At the r2SCAN level, Ra2Mn3CuAs3Te in P4/nmm shows a magnetization M of 0.00 μB/atom. According to r²SCAN+rVV10, wurtzite AlSb in P6_3mc has a magnetization M of 0.00 μB/atom. According to r2SCAN, Al2W3N6 in P6_3/mcm has a magnetization M of 0.00 μB/atom. At the r²SCAN+rVV10 level, MgPNS2 in P2_12_12_1 shows a magnetization M of 0.00 μB/atom.